Computed values

Crystal & Space group & Case & Functional & Remark & Result \\
\hline
HfZrSnSe6 & P3m1 & +1% (0001) biaxial strain & PET-OMat-S+D3(BJ) (machine-learned potential) & - & energy relative to the unstrained cell 2.128 meV/atom; mean in-plane stress, positive in tension 1.345 GPa \\
SnZrTe4 & - & 2D sheet, under an in-plane biaxial strain of +3% & PET-OMat-S (machine-learned potential) & - & energy relative to the unstrained cell 11.51 meV/atom; mean in-plane stress, positive in tension 1.179 N/m \\
ScBa2BiO6 & P4/mmm & +1.5% (001) biaxial strain & PBEsol & - & energy relative to the unstrained cell 5.534 meV/atom; mean in-plane stress, positive in tension 4.101 GPa \\
Si2N2O & Cmc21 & +3% biaxial strain in the (001) plane, other dimensions held & PBEsol & doubtful & energy relative to the unstrained cell 24.82 meV/atom \\